First-principles data

## TiO2 in the rutile structure with Ga on 1 of the Ti sites and Cl on 1 of the O sites in 16 formula units, lowest arrangement found, stress-free, space group Cm, the ideal rutile cell's axes a ≤ b
r2SCAN+rVV10 results
remark: not checked against measurements; the rutile cell can't hold a distortion that may lower it; undoped rutile TiO2 comes out much too soft; includes local shifts around the defects
mean polar displacement Δ_Ti along a: 0.072 Å
average polar displacement of Ti along b: 0.072 Å
site-averaged Ti polar displacement δc: 0.013 Å

## (111) CaTiO3/CaHfO3 perovskite SL, 2 and 2 cation planes in turn, stress-free, space group Pc, pseudocubic axes a ≤ b ≤ c
DFT (PBEsol) results
remark: not checked against measurements
mean polar displacement Δ_Ti along a: 0.015 Å
average polar displacement of Ti along b: 0.007 Å
site-averaged Ti polar displacement δc: 0.007 Å
P_ionic from formal oxidation states: 0.3 μC/cm²

## rutile TiO2 with 3 P for Ti and 1 Li for Ti in 16 formula units, lowest arrangement found, stress-free, space group P1, the ideal rutile cell's axes a ≤ b
DFT-LDA results
remark: not checked against measurements; the rutile cell can't hold a distortion that may lower it; undoped rutile TiO2 comes out much too soft; includes local shifts around the defects
mean polar displacement Δ_Ti along a: 0.007 Å
average polar displacement of Ti along b: 0.046 Å
site-averaged Ti polar displacement δc: 0.046 Å

## TiO2 in the rutile structure with Gd on 1 of the Ti sites and F on 1 of the O sites in 16 formula units, lowest arrangement found, stress-free, space group Cm, the ideal rutile cell's axes a ≤ b
DFT-LDA results
remark: not checked against measurements; the rutile cell can't hold a distortion that may lower it; undoped rutile TiO2 comes out much too soft; includes local shifts around the defects
mean polar displacement Δ_Ti along a: 0.025 Å
average polar displacement of Ti along b: 0.008 Å
site-averaged Ti polar displacement δc: 0.000 Å

## Ca/Hf co-doped BaTiO3 perovskite (2 Ca replacing Ba and 2 Hf replacing Ti per 8 f.u.), one quasi-random cell, stress-free, space group Cm, pseudocubic axes a ≤ b ≤ c
r2SCAN+rVV10 results
remark: not checked against measurements; includes local shifts around the defects
mean polar displacement Δ_Ti along a: 0.052 Å
average polar displacement of Ti along b: 0.052 Å
site-averaged Ti polar displacement δc: 0.208 Å

## perovskite BaTiO3 with 1 substitutional Sc_Ti and 1 interstitial H in 8 formula units, lowest arrangement found, stress-free, space group P1, pseudocubic axes a ≤ b ≤ c
DFT (PBEsol) results
remark: not checked against measurements; includes local shifts around the defects
mean polar displacement Δ_Ti along a: 0.006 Å
average polar displacement of Ti along b: 0.038 Å
site-averaged Ti polar displacement δc: 0.142 Å

## Sr/Zr co-doped CaTiO3 perovskite (1 Sr replacing Ca and 1 Zr replacing Ti per 8 f.u.), one quasi-random cell, stress-free, space group P1, pseudocubic axes a ≤ b ≤ c
r2SCAN+rVV10 results
remark: not checked against measurements; the perovskite cell's tilts and polarity may come from its cation order; includes local shifts around the defects
mean polar displacement Δ_Ti along a: 0.001 Å
average polar displacement of Ti along b: 0.004 Å
site-averaged Ti polar displacement δc: 0.057 Å

## rutile TiO2 with 1 Ti replaced by Sr and 2 by Ta in a supercell of 16 formula units, lowest arrangement found, stress-free, space group P1, the ideal rutile cell's axes a ≤ b
DFT-LDA results
remark: not checked against measurements; the rutile cell can't hold a distortion that may lower it; undoped rutile TiO2 comes out much too soft; includes local shifts around the defects
mean polar displacement Δ_Ti along a: 0.030 Å
average polar displacement of Ti along b: 0.006 Å
site-averaged Ti polar displacement δc: 0.037 Å

## perovskite PbTiO3 with 6 Ti replaced by Zr in a supercell of 8 formula units, one quasi-random cell, stress-free, space group Cc, pseudocubic axes a ≤ b ≤ c
DFT-LDA results
remark: not checked against measurements; includes local shifts around the defects
mean polar displacement Δ_Ti along a: 0.136 Å
average polar displacement of Ti along b: 0.136 Å
site-averaged Ti polar displacement δc: 0.231 Å

## anatase-phase TiO2 in which 1 Sc and 1 P replace Ti atoms in a cell of 16 formula units, lowest arrangement found, stress-free, space group P1, the ideal anatase cell's axes a ≤ b
DFT (PBEsol) results
remark: not checked against measurements; includes local shifts around the defects
mean polar displacement Δ_Ti along a: 0.001 Å
average polar displacement of Ti along b: 0.005 Å
site-averaged Ti polar displacement δc: 0.006 Å